amorphous In-Ga oxide (In:Ga = 1:5), 12 O atoms (those within 4 Å of the defect) at an O vacancy (charge +2; the missing O was bonded to 1 In and 2 Ga; nearest metals Ga at 1.7 Å, Ga at 2.3 Å, In at 2.5 Å, Ga at 3.0 Å and Ga at 3.2 Å)
functional: r²SCAN
remark: not checked against measurements; a learned potential made the glass; without the cell's charged background, about 0.2 eV higher per unit of positive charge
mean initial-state ΔEB(O 1s) relative to the same atoms with no defect: 0.11 eV

amorphous InGaZnO₄ with a low mass density of 5.24 g cm⁻³, 17 O atoms (those within 4 Å of the defect) at an O vacancy with one H 2.5 Å away (charge -1; as H on metal; the missing O was bonded to 2 In and 2 Zn; the metals nearest to the vacant site are In at 1.7 Å, Zn at 1.8 Å, In at 2.1 Å, Zn at 2.3 Å and Ga at 3.4 Å)
functional: r²SCAN
remark: not checked against measurements; a learned potential made the glass; it may ionize in a larger cell; metals trap two of the electrons, and in HSE06 such forms are almost never as stable as charge +1; without the cell's charged background, about 0.2 eV higher per unit of positive charge
mean initial-state ΔEB(O 1s) relative to the same atoms with no defect: -0.14 eV